crystal; system; method; r(Br–Hf) of the bond to the substrate prior to the kick [Å]; initial Bader charge of the Br recoil atom [e]; mean partial charge from Bader analysis on the hafnium attached to it before momentum transfer [e]
hydroxylated monoclinic HfO2(001), with 7.6 bridging OH per nm², then modified (OH replaced by Br: 0.9 per nm²); recoil ejection of Br from the surface, kick along the outward normal to the Br atom, which has 1 Br-Hf bond to the surface and is outermost, 1.06 nm² cell at 0 K; r²SCAN; 2.81; -0.71; 2.63